Simulation summary

Compound, Case, Theory, Remark, Transition-state energy relative to the separated reactants [eV], Transition-state energy relative to the adsorbed state [eV], "ETS(inhibited) − ETS(uninhibited), each at its best site [eV]"
amorphous SiO₂ with 4.1×10¹⁴ OH/cm², "reaction Mo(CO)6 → Mo(CO)5* + CO at a full inhibitor layer of trimethoxy(phenyl)silane (bound by SiPh(OMe)3 + H* → SiC8H11O2* + CH4O; 2.1 per nm²), 1.45 nm² supercell", optB88-vdW//r²SCAN+rVV10, "not checked against measurements; from a constrained structure, not a true saddle; one patch of a glass that a learned potential made; the slab has a lower form", 1.13, 1.95, 0.99